Computed values

According to rev-vdW-DF2//r²SCAN+rVV10, RuO4 adsorbed on a full inhibitor layer of (dimethylamino)dimethyl(octyl)silane (bound by SiMe2(nOct)(NMe2) + H* → SiC10H23* + C2H7N; 2.8 per nm²), less one molecule per cell, on amorphous SiO$_2$ surface bearing 4.1 OH groups per nm² (slab cell with a surface area of 1.45 nm²) (remark: not checked against measurements; a better pose may have been missed; one patch of a glass that a learned potential made; the reference layer relaxed to a lower form; the slab has a lower form) has an E$_{ads}$ of the molecule (negative = bound) of -0.38 eV. At the transition-state theory on HSE06-D3(BJ)//r²SCAN+rVV10 level, the reaction Hf(NO3)4 → Hf(NO3)3* + NO3* at a full inhibitor layer of (dimethylamino)trimethylsilane (bound by SiMe3(NMe2) + H* → SiC3H9* + C2H7N; 2.5 per nm²), less one molecule per cell, on amorphous HfO2 with 6.7 OH per nm² (1.19 nm² cell, gas at 10 Pa) (remark: not checked against measurements; one patch of a glass that a learned potential made; with estimated vibrations) shows an Arrhenius activation energy E$_a$ with the adsorbed state as initial state, T = 250 °C of 0.37 eV, a lg(k/s⁻¹) for the reaction starting from the adsorbed state, 250 °C of 9.6, a log10 of the back-reaction rate constant in s⁻¹ at 250 °C of 8.4 and a log10 of the forward rate per site in s⁻¹ at 250 °C, ignoring the reverse reaction of 4.0.